Calculated properties

With r²SCAN+rVV10, we obtain for the (130) facet of tetragonal La4LiTe5 (space group I4) a WF of 3.0 eV.

With r²SCAN+rVV10, we obtain for hexagonal Ag2Cs2P5Rb11 (space group P6_3/mmc) a magnetic moment of 0.0 μ_B/atom.

With DFT-r2SCAN, we obtain for orthorhombic AsRh2Th (space group Pnma) an average volume per atom of 18 A^3/atom.

With DFT-PBEsol, we obtain for CuCdSb (space group F-43m) a shear modulus of 27 GPa and an E of 73 GPa.

Calculations on trigonal NiSn4Te2 (space group P-3m1) with DFT-r2SCAN yield a calculated band-gap energy of 0.0 eV.

With DFT-r2SCAN, we obtain for tetragonal Cu16Ge7S32ThZn8 (space group P-42m) a magnetic moment of 0.0 μ_B/atom.

With DFT-r2SCAN, we obtain for the (170) surface of Ba3PtN (space group Cmcm) (remark: perhaps lowered by a distortion) an E_surf of 0.3 J/m^2.

With DFT-r2SCAN, we obtain for monoclinic CuIr8O18 (space group P2/m) a formation energy from the elements of -0.9 eV per atom.

With DFT-r2SCAN, we obtain for the (001) facet of orthorhombic Ga16Ir15 (space group Cmmm) an E_surf of 1.3 J/m^2.

Calculations on rhombohedral B2BiO6Sc (space group R-3) with DFT-r2SCAN yield a formation energy from the elements of -2.6 eV per atom.

Calculations on triclinic B2FeNaO5 (space group P-1) with DFT-r2SCAN yield an average volume per atom of 10 A^3/atom.

Calculations on cubic Be17Ca12O29 (space group F-43m) with DFT-r2SCAN yield a crystal density of 2.68 g/cm³, an energy above the lowest-energy combination of other phases of 18 meV atom⁻¹ and a cohesive energy (E_coh) of 6.01 eV per atom.

Calculations on triclinic As15Br15S16Te2 (space group P1) with HSE06+D3 yield a formation energy from the elements of -0.3 eV per atom.

Calculations on Cu on Mg's site in Mg3CdO4 (space group I4/mmm) with the study of a defect (r²SCAN, against HSE06's band edges) yield a ΔH_f of the defect at E_F = E_VBM + E_g/2 in its most favorable growth limit of 0.34 eV.

With r²SCAN+rVV10, we obtain for the (001) facet of tetragonal Te2Zr3 (space group I4/mmm) an E_surf of 0.2 J/m^2.

With DFT-r2SCAN, we obtain for the (211) facet of tetragonal CaCu2O4 (space group I4_1/a) (remark: may be polar) an E_surf of 1.4 J/m^2.